Formula; Symmetry; System; Method; Remark; Ionization potential (IP) [eV]
CdSe; -; slab cut parallel to the (10-10) plane, about 11 Å thick, with tellurium in place of the outermost selenium; MS2; -; 5.2
SnAs; R3m; sheet, 3 layers; HSE06+D3(BJ); doubtful; 4.9
Mo4WS4Se6; Cm; 2D sheet, 1 layer thick; DFT-r2SCAN; doubtful; 5.9
Pt4S2Se3Te3; -; 2D sheet; rev-vdW-DF2; doubtful; 4.2
WCaRa2O6(110); Fm-3m; 6.0 Å thin film; DFT-r2SCAN; -; 5.1
VInO4-V(001); -; 7.4 Å thin film; DFT-PBEsol; -; 6.4
baddeleyite (ZrO2); -; (110) facet, 7.3 Å thin film; optPBE-vdW; -; 6.3
In2AlAsSb2; I-4m2; (100) surface, 8.8 Å film; PBEsol+D3(BJ); -; 4.6
YHOS(010); P21/m; 9.7 Å thin film; DFT-HSE06; -; 5.6
Zn2Cd2MgS5(010); Cm; 5.9 Å thin film; r2SCAN+D4; -; 6.2
BiCa4Te2I(100); I4/mmm; 9.5 Å thin film; DFT (LDA); -; 4.3
Ga2In3As5(100); C2; 14.0 Å thin film; DFT-HSE06; -; 4.7
PuCs2O2Cl4(001); C2/m; 5.9 Å thin film; PBEsol+SOC; -; 5.6
Ga4InP4As(010); Cm; 5.9 Å thin film; DFT-PBEsol; -; 5.3
GaInAsSb(010); Cm; 6.5 Å thin film; DFT-HSE06; -; 5.2
Rb2TeO2F4(110); C2/m; 5.2 Å thin film; DFT-r2SCAN; -; 5.7
LaPbO2Cl; P21/m; (001) surface, 15.8 Å film; WC; -; 5.2
K2Mg2Si2O7; P-31m; (10-10) surface, 13.2 Å film; DFT-HSE06; -; 5.0
Cd3S2Se(010); Cc; 7.3 Å thin film; DFT-r2SCAN; -; 6.1
PbClBr(110); Pnma; 7.8 Å thin film; DFT (LDA); -; 6.9
B4PAs2Sb(010); Cm; 3.4 Å thin film; EV93; -; 5.0
Al2Ca3O6(101); I4/mmm; 10.8 Å thin film; vdW-DF3-opt1; -; 5.1
AuCuCs2Br6(100); I4/mmm; 7.5 Å thin film; DFT-HSE06; -; 6.7
GaHg2CsSe4; -; slab cut parallel to the (001) plane, around 9 Å in thickness, indices relative to the ordered structure's axes, outermost Hg exchanged for Zn; DFT-PBEsol; -; 5.7
InCdRbCl6(11-20); P312; 6.7 Å thin film; DFT-r2SCAN; -; 7.8
SrTe(10-10); P63/mmc; 11.9 Å thin film; HISS+SOC; -; 5.7
Mg2SeTe(10-10); R-3m; 10.4 Å thin film; MS2; -; 4.4
B2CS(110); I-42d; 10.2 Å thin film; DFT-PBEsol; -; 5.2
SnTeS4; -; sheet; rev-vdW-DF2; -; 6.2
Zn4STe3(100); I-42m; 8.8 Å thin film; DFT-HSE06; -; 4.9
SnZrHfSe6; R3; 2D sheet, 1 layer thick; r2SCAN+rVV10; -; 6.2
VMg2Br6; C2/m; 2D sheet, 2 layers thick; DFT-r2SCAN; -; 5.4